* Ca2N (R-3m, no. 166), ε_biax = +1.5% in the (0001) plane, all other strains zero: DFT-PBEsol bulk resistivity × MFP, basal plane 22.24 10⁻¹⁶ Ω m², ρ0λ along c 258.8 10⁻¹⁶ Ω m², E(ε) − E(0) 4.294 meV atom⁻¹, ⟨σ∥⟩ (tension positive) 1.918 GPa
* TaC2 (P6/mmm, no. 191): revPBE bulk resistivity × MFP, basal plane 4.728 10⁻¹⁶ Ω m², ρ0λ along c 4.255 10⁻¹⁶ Ω m²
* TaVN (P3m1), on the lattice of TaVC: DFT-PBEsol bulk resistivity × MFP, basal plane 10.26 10⁻¹⁶ Ω m², ρ0λ along c 9.742 10⁻¹⁶ Ω m²
* CsCl-type YZn, ε_biax = +2% in the (001) plane, all other strains zero: DFT (r2SCAN) bulk resistivity × MFP, basal plane 11.26 10⁻¹⁶ Ω m², ρ0λ along c 11.64 10⁻¹⁶ Ω m², E(ε) − E(0) 7.945 meV atom⁻¹, ⟨σ∥⟩ (tension positive) 2.777 GPa
* RuIr (P4/mmm, no. 123): DFT-PBE bulk resistivity × MFP, basal plane 3.927 10⁻¹⁶ Ω m², ρ0λ along c 4.138 10⁻¹⁶ Ω m²
* Cu2MoRu (P4/mmm, no. 123), lattice parameters set to Ti2MoRu values: DFT-PBEsol bulk resistivity × MFP, basal plane 6.102 10⁻¹⁶ Ω m², ρ0λ along c 11.17 10⁻¹⁶ Ω m²
* γ-TiAl (P4/mmm, no. 123), (001)-plane biaxial strain: +1.5%: DFT-PBEsol bulk resistivity × MFP, basal plane 8.182 10⁻¹⁶ Ω m², ρ0λ along c 10.47 10⁻¹⁶ Ω m², E(ε) − E(0) 4.130 meV atom⁻¹, ⟨σ∥⟩ (tension positive) 2.449 GPa
* alpha-Ti, P = 6 GPa: DFT-PBEsol bulk resistivity × MFP, basal plane 12.09 10⁻¹⁶ Ω m², ρ0λ along c 9.308 10⁻¹⁶ Ω m²
* RhPtNiAl3 (P4mm, no. 99): DFT-PBEsol bulk resistivity × MFP, basal plane 11.67 10⁻¹⁶ Ω m², ρ0λ along c 13.16 10⁻¹⁶ Ω m², Hill-averaged Poisson ratio 0.348, longitudinal acoustic velocity (polycrystalline average) 5.525 km/s, polycrystalline transverse sound velocity 2.668 km/s, Debye temperature from elastic constants 379.0 K
* fluorite-type PtSn2, -3% strain applied along the [111] axis: DFT (r2SCAN) bulk resistivity × MFP, basal plane 14.04 10⁻¹⁶ Ω m², ρ0λ along c 15.32 10⁻¹⁶ Ω m², E(ε) − E(0) 5.877 meV atom⁻¹, uniaxial stress (+ tensile, − compressive) -2.874 GPa
* infinite-layer CaCuO2: DFT-PBEsol bulk resistivity × MFP, basal plane 12.26 10⁻¹⁶ Ω m², ρ0λ along c 838.4 10⁻¹⁶ Ω m²
* tetragonal LaC2 (I4/mmm, no. 139), (001)-plane biaxial strain: +2.4%: DFT-PBEsol bulk resistivity × MFP, basal plane 15.08 10⁻¹⁶ Ω m², ρ0λ along c 9.620 10⁻¹⁶ Ω m², E(ε) − E(0) 12.44 meV atom⁻¹, ⟨σ∥⟩ (tension positive) 4.764 GPa
* hcp Mg (P6_3/mmc, no. 194): DFT-PBE bulk resistivity × MFP, basal plane 9.640 10⁻¹⁶ Ω m², ρ0λ along c 8.986 10⁻¹⁶ Ω m²
* TiNbC2 (P4/mmm, no. 123): DFT-PBEsol bulk resistivity × MFP, basal plane 9.618 10⁻¹⁶ Ω m², ρ0λ along c 9.285 10⁻¹⁶ Ω m²
* B11 ZrAg (P4/nmm, no. 129), P = 12 GPa: DFT-PBEsol bulk resistivity × MFP, basal plane 10.83 10⁻¹⁶ Ω m², ρ0λ along c 14.39 10⁻¹⁶ Ω m²
* SnCu (P6_3/mmc, no. 194), lattice parameters set to AlCu values: DFT (r2SCAN) bulk resistivity × MFP, basal plane 5.092 10⁻¹⁶ Ω m², ρ0λ along c 8.026 10⁻¹⁶ Ω m²
* fluorite-type LuH2 (Fm-3m, no. 225), (001)-plane biaxial strain: +2.25%: DFT (r2SCAN) bulk resistivity × MFP, basal plane 13.91 10⁻¹⁶ Ω m², ρ0λ along c 14.68 10⁻¹⁶ Ω m², E(ε) − E(0) 5.598 meV atom⁻¹, ⟨σ∥⟩ (tension positive) 3.703 GPa
* TiRhNiAl (P4mm, no. 99): DFT (r2SCAN) bulk resistivity × MFP, basal plane 13.02 10⁻¹⁶ Ω m², ρ0λ along c 6.820 10⁻¹⁶ Ω m²
* AgCuAl2 (P3m1): DFT (r2SCAN) bulk resistivity × MFP, basal plane 11.34 10⁻¹⁶ Ω m², ρ0λ along c 12.68 10⁻¹⁶ Ω m², Hill-averaged Poisson ratio 0.361, longitudinal acoustic velocity (polycrystalline average) 4.961 km/s, polycrystalline transverse sound velocity 2.314 km/s, Debye temperature from elastic constants 314.0 K
* MoVC2 (P-3m1, no. 164): DFT-PBEsol bulk resistivity × MFP, basal plane 7.272 10⁻¹⁶ Ω m², ρ0λ along c 7.254 10⁻¹⁶ Ω m²
* TaNb2C3 (P-3m1): DFT (r2SCAN) bulk resistivity × MFP, basal plane 8.058 10⁻¹⁶ Ω m², ρ0λ along c 8.330 10⁻¹⁶ Ω m², Hill-averaged Poisson ratio 0.220, longitudinal acoustic velocity (polycrystalline average) 7.854 km/s, polycrystalline transverse sound velocity 4.704 km/s, Debye temperature from elastic constants 692.5 K
* HfVNbN3 (I4mm, no. 107): DFT-PBEsol bulk resistivity × MFP, basal plane 4.648 10⁻¹⁶ Ω m², ρ0λ along c 164.1 10⁻¹⁶ Ω m², Hill-averaged Poisson ratio 0.334, longitudinal acoustic velocity (polycrystalline average) 6.732 km/s, polycrystalline transverse sound velocity 3.364 km/s, Debye temperature from elastic constants 515.6 K
* TiW3 (P4/mmm, no. 123): DFT (r2SCAN) bulk resistivity × MFP, basal plane 6.834 10⁻¹⁶ Ω m², ρ0λ along c 7.940 10⁻¹⁶ Ω m²
* Pt (Fm-3m), +3% biaxial strain in the (001) plane, other dimensions held: DFT-PBEsol bulk resistivity × MFP, basal plane 3.682 10⁻¹⁶ Ω m², ρ0λ along c 3.585 10⁻¹⁶ Ω m², E(ε) − E(0) 46.28 meV atom⁻¹, ⟨σ∥⟩ (tension positive) 15.08 GPa